Relaxed structures from a DFT study of Re on Ga's site in GaN (P63mc)

They can include metastable forms, forms that only their symmetry keeps from distorting, and reference structures, such as a clean host or a free molecule. Many lattices were held, and may come from another functional. Learned potentials proposed many of the starting structures, and made any amorphous part.

A supercell with the defect (77 Ga, 78 N and 1 Re atoms, charge +4), relaxed in r2SCAN:
156
Lattice="11.1438 -2.7574 5.1846 -1.592 -8.2721 10.3692 6.3679 -5.5148 -10.3692" pbc="T T T"
N 7.959 -6.434 -8.425
Ga 6.371 -7.351 -7.778
N 6.372 -7.354 -5.828
N 9.546 -7.352 -5.826
N 12.736 -7.357 -5.822
N 4.78 -4.589 -5.83
Ga 6.37 -9.18 -5.176
Ga 9.563 -9.178 -5.186
Ga 4.786 -6.45 -5.185
Ga 7.959 -6.433 -5.186
Ga 11.142 -6.447 -5.206
N 6.369 -9.194 -3.231
N 9.555 -9.192 -3.235
N 12.736 -9.196 -3.232
N 15.922 -9.194 -3.231
N 4.776 -6.437 -3.237
N 7.959 -6.435 -3.233
N 11.144 -6.443 -3.225
N 3.183 -3.683 -3.233
N 6.367 -3.675 -3.23
Ga 4.772 -10.077 -2.581
Ga 7.966 -10.078 -2.58
Ga 11.146 -10.11 -2.591
Ga 14.33 -10.112 -2.596
Ga 6.368 -7.353 -2.592
Ga 9.539 -7.358 -2.603
Ga 12.734 -7.371 -2.607
Ga 15.934 -7.362 -2.602
Ga 4.8 -4.62 -2.583
Ga 7.951 -4.607 -2.601
N 6.369 -12.874 -0.648
N 4.782 -10.114 -0.637
N 7.958 -10.113 -0.639
N 11.14 -10.111 -0.639
N 14.334 -10.108 -0.643
N 3.189 -7.351 -0.638
N 6.37 -7.353 -0.641
N 12.736 -7.357 -0.645
N 9.547 -7.346 -0.646
N 4.775 -4.595 -0.642
N 7.963 -4.602 -0.646
N 11.222 -4.548 -0.605
N 3.179 -1.835 -0.649
Ga 4.769 -11.946 0.011
Ga 7.969 -11.945 0.015
Ga 11.146 -11.946 0.011
Ga 14.319 -11.937 0.002
Ga 3.196 -9.186 -0.018
Ga 6.37 -9.188 0.006
Ga 9.547 -9.207 0.003
Ga 12.736 -9.229 0.004
Ga 11.135 -6.56 0.035
Ga 14.336 -6.562 0.035
Ga 4.782 -6.435 0.001
Ga 7.948 -6.441 0.008
Ga 3.186 -3.686 0.012
Ga 6.352 -3.675 0.006
Ga 1.593 -0.919 0.008
N 6.366 -3.675 1.95
N 9.549 -14.708 1.956
N 4.778 -11.95 1.953
N 7.956 -11.951 1.956
N 11.143 -11.95 1.964
N 14.325 -11.949 1.952
N 3.192 -9.187 1.961
N 6.369 -9.19 1.955
N 9.552 -9.194 1.952
N 12.736 -9.188 1.953
N 1.599 -6.43 1.962
N 4.778 -6.431 1.952
N 7.961 -6.432 1.953
N 11.144 -6.44 1.952
N 3.183 -3.674 1.952
N 9.546 -3.672 1.952
Ga 6.369 -12.872 2.593
Ga 9.547 -12.869 2.589
Ga 12.735 -12.867 2.593
Ga 4.792 -10.116 2.583
Ga 7.957 -10.114 2.587
Ga 11.143 -10.111 2.591
Ga 14.329 -10.109 2.591
Ga 6.366 -7.355 2.59
Ga 9.523 -7.375 2.603
Ga 12.735 -7.371 2.617
Ga 3.2 -7.343 2.577
Ga 11.026 -4.662 2.639
Ga 1.592 -4.579 2.583
Ga 4.772 -4.593 2.59
Ga 7.926 -4.607 2.607
Ga 3.181 -1.836 2.591
Ga 6.362 -1.84 2.592
N 6.362 -12.868 4.545
N 4.771 -10.117 4.54
N 7.958 -10.111 4.546
N 3.188 -7.351 4.538
N 6.371 -7.354 4.542
N 9.554 -7.348 4.547
N 1.585 -4.597 4.538
N 4.774 -4.593 4.542
N 7.963 -4.595 4.547
N 11.152 -4.593 4.536
N 14.33 -15.628 4.553
N 9.545 -12.872 4.554
N 12.744 -12.872 4.556
N 11.145 -10.102 4.555
N 12.739 -7.35 4.551
Ga 11.143 -11.95 5.126
Ga 12.73 -14.717 5.17
Ga 4.785 -11.955 5.191
Ga 7.948 -11.948 5.163
Ga 6.382 -9.183 5.182
Ga 9.543 -9.185 5.167
Ga 12.747 -9.19 5.17
Ga 3.299 -9.133 5.222
Ga 1.701 -6.364 5.22
Ga 4.81 -6.414 5.188
Ga 7.96 -6.432 5.188
Ga 11.146 -6.445 5.194
Ga 6.368 -3.68 5.186
Ga 9.543 -3.674 5.196
N 12.735 -14.715 7.147
N 7.952 -11.943 7.144
N 11.143 -11.948 7.133
N 3.188 -9.186 7.138
N 6.366 -9.188 7.134
N 9.544 -9.186 7.146
N 1.599 -6.433 7.136
N 4.773 -6.436 7.136
N 7.958 -6.435 7.138
N 11.143 -6.432 7.137
Ga 9.534 -12.878 7.624
Ga 12.753 -12.876 7.623
Ga 11.143 -10.09 7.625
Ga 1.708 -10.177 7.823
Ga 4.803 -10.121 7.788
Ga 7.949 -10.102 7.763
Ga 3.203 -7.341 7.808
Ga 6.369 -7.346 7.779
Ga 9.55 -7.335 7.767
Ga 0.001 -7.219 7.824
N 4.771 -10.112 9.731
N 7.955 -10.107 9.724
N 3.185 -7.353 9.74
N 9.562 -7.353 9.724
N 6.369 -7.349 9.731
N 12.654 -12.82 9.765
N 11.143 -10.205 9.762
Re 11.143 -11.949 10.342
Ga 7.845 -11.892 10.405
Ga 3.188 -9.184 10.385
Ga 6.337 -9.17 10.377
Ga 9.446 -9.121 10.405
N 11.144 -11.949 12.172
N 6.369 -9.194 12.324
N 9.545 -9.19 12.322
Ga 7.941 -10.101 12.987
